Simulation summary

Q: What does LAK give for elemental antimony in Pm-3m (3 GPa) (remark: doubtful)?
A: The mean density of states in a window of roughly ±0.2 eV centred on EF is 0.453 states/eV per atom.

Q: What does vdW-DF-cx give for Fe6PtCu in P4/mmm (cell parameters taken from Fe6PtAu)?
A: The mean density of states in a window of roughly ±0.2 eV centred on EF is 1.069 states/eV per atom, the near-EF spin polarization is -65.35 % and the max. atomic spin moment ms is 2.710 μB.

Q: What does PW91 give for VTaO4 in Cmmm?
A: The mean density of states in a window of roughly ±0.2 eV centred on EF is 0.521 states/eV per atom, the near-EF spin polarization is 97.09 % and the max. atomic spin moment ms is 1.783 μB.

Task: estimate the PBE+D3(BJ) result for beta-elemental thallium.
Answer: mean density of states in a window of roughly ±0.2 eV centred on EF 0.463 states/eV per atom, average electron speed at the Fermi level 12.46 10⁵ m/s, Drude plasma energy ħω_p averaged over directions 8.445 eV, mean ρ0 × λ over crystal directions 9.361 10⁻¹⁶ Ω m² and ΔE vs. HCP 6.47 meV atom⁻¹

Task: estimate the PBEsol result for body-centered tetragonal elemental gallium.
Answer: mean density of states in a window of roughly ±0.2 eV centred on EF 0.383 states/eV per atom and average electron speed at the Fermi level 16.26 10⁵ m/s

Task: estimate the PBEsol result for silver monoxide in P42/mmc (biaxial ε∥ = -1.6%, (001) plane).
Answer: mean density of states in a window of roughly ±0.2 eV centred on EF 0.461 states/eV per atom, average electron speed at the Fermi level 3.477 10⁵ m/s, strain-induced change in total energy 2.668 meV atom⁻¹ and half-trace of the in-plane stress tensor (compression negative) -1.641 GPa

Task: estimate the r2SCAN result for a sheet of NbSSe.
Answer: mean density of states in a window of roughly ±0.2 eV centred on EF 0.920 states/eV per atom

Q: What does r2SCAN+rVV10 give for TiWN2 in R-3m?
A: The mean density of states in a window of roughly ±0.2 eV centred on EF is 0.500 states/eV per atom and the average electron speed at the Fermi level is 6.162 10⁵ m/s.

Q: What does LDA give for GaNi2Cu in Fm-3m (on the lattice of TiNi2Cu)?
A: The mean density of states in a window of roughly ±0.2 eV centred on EF is 0.600 states/eV per atom, the average electron speed at the Fermi level is 4.785 10⁵ m/s and the max. atomic spin moment ms is 0.000 μB.

Task: estimate the PBE result for VNbO4 in Cmmm.
Answer: mean density of states in a window of roughly ±0.2 eV centred on EF 0.560 states/eV per atom, near-EF spin polarization 82.70 % and max. atomic spin moment ms 1.502 μB

Task: estimate the GFN1-xTB (tight binding) result for TaSi4C5 in R3m.
Answer: mean density of states in a window of roughly ±0.2 eV centred on EF 0.322 states/eV per atom

Q: What does vdW-DF2 give for a sheet of Sn2Se3Te?
A: The mean density of states in a window of roughly ±0.2 eV centred on EF is 0.225 states/eV per atom.

Task: estimate the revPBE result for a two-dimensional crystal of ZrSnTe4.
Answer: mean density of states in a window of roughly ±0.2 eV centred on EF 0.361 states/eV per atom

Task: estimate the r2SCAN result for La2MnAlO6 in P4/mmm (at 12 GPa).
Answer: mean density of states in a window of roughly ±0.2 eV centred on EF 0.082 states/eV per atom

Task: estimate the r2SCAN result for WC in R3m (-3.6% biaxial strain in the (0001) plane, other dimensions held).
Answer: mean density of states in a window of roughly ±0.2 eV centred on EF 0.345 states/eV per atom and average electron speed at the Fermi level 5.019 10⁵ m/s

Q: What does PBEsol give for rutile niobium(IV) oxide?
A: The mean density of states in a window of roughly ±0.2 eV centred on EF is 0.494 states/eV per atom.

Q: What does PBE give for Sr2ZnBi2 in Ibam (+2.4% axial strain along [001] at fixed cross-section) (remark: doubtful)?
A: The mean density of states in a window of roughly ±0.2 eV centred on EF is 0.083 states/eV per atom.

Task: estimate the PBEsol result for TiCoSi in P-62m (uniaxial strain ε = -3% along [1-100]).
Answer: mean density of states in a window of roughly ±0.2 eV centred on EF 0.687 states/eV per atom

Q: What does PBE give for carborundum in Pmma?
A: The mean density of states in a window of roughly ±0.2 eV centred on EF is 0.218 states/eV per atom and the average electron speed at the Fermi level is 7.554 10⁵ m/s.

Q: What does rev-vdW-DF2 give for HgGe2SnTe5 in P3m1?
A: The mean density of states in a window of roughly ±0.2 eV centred on EF is 0.582 states/eV per atom.

Q: What does PBEsol give for W in Im-3m?
A: The mean density of states in a window of roughly ±0.2 eV centred on EF is 0.454 states/eV per atom and the average electron speed at the Fermi level is 8.180 10⁵ m/s.

Task: estimate the PBEsol result for CuPt-ordered In2SbAs (remark: doubtful).
Answer: mean density of states in a window of roughly ±0.2 eV centred on EF 0.035 states/eV per atom

Task: estimate the rSCAN result for WMoS6 in P4mm (remark: doubtful).
Answer: mean density of states in a window of roughly ±0.2 eV centred on EF 0.220 states/eV per atom

Q: What does PBEsol give for PbHgTe2 in R-3m?
A: The mean density of states in a window of roughly ±0.2 eV centred on EF is 0.353 states/eV per atom and the average electron speed at the Fermi level is 7.078 10⁵ m/s.

Task: estimate the r2SCAN result for Zr3VC4 in Pm-3m (biaxial ε∥ = +2%, (110) plane).
Answer: mean density of states in a window of roughly ±0.2 eV centred on EF 0.335 states/eV per atom, strain-induced change in total energy 15.43 meV atom⁻¹ and half-trace of the in-plane stress tensor (compression negative) 9.886 GPa

Task: estimate the PBE result for IrCoSi4 in P4/mmm.
Answer: mean density of states in a window of roughly ±0.2 eV centred on EF 0.351 states/eV per atom

Task: estimate the PBE result for BaSrRu2O6 in Amm2 (uniaxial strain ε = +0.5% along [100]).
Answer: mean density of states in a window of roughly ±0.2 eV centred on EF 0.617 states/eV per atom, near-EF spin polarization -8.05 %, max. atomic spin moment ms 0.245 μB, strain-induced change in total energy 0.259 meV atom⁻¹ and σ (uniaxial, tension positive) 1.224 GPa

Task: estimate the rSCAN result for L12 PtNi3.
Answer: mean density of states in a window of roughly ±0.2 eV centred on EF 1.265 states/eV per atom, near-EF spin polarization -76.42 % and max. atomic spin moment ms 0.920 μB

Q: What does optB86b-vdW give for Ti in Im-3m?
A: The mean density of states in a window of roughly ±0.2 eV centred on EF is 2.208 states/eV per atom and the average electron speed at the Fermi level is 3.059 10⁵ m/s.

Q: What does WC give for NiAuCuAl in F-43m?
A: The mean density of states in a window of roughly ±0.2 eV centred on EF is 0.438 states/eV per atom and the average electron speed at the Fermi level is 7.866 10⁵ m/s.

Q: What does PBE give for TiNbO4 in I-4m2 (biaxial ε∥ = +3.6%, (001) plane)?
A: The mean density of states in a window of roughly ±0.2 eV centred on EF is 0.564 states/eV per atom, the near-EF spin polarization is 59.93 %, the max. atomic spin moment ms is 0.415 μB, the strain-induced change in total energy is 27.03 meV atom⁻¹ and the half-trace of the in-plane stress tensor (compression negative) is 9.826 GPa.

Q: What does PBEsol give for FeB-type TiSi in Pnma (+2% uniaxial strain along [001])?
A: The mean density of states in a window of roughly ±0.2 eV centred on EF is 0.336 states/eV per atom.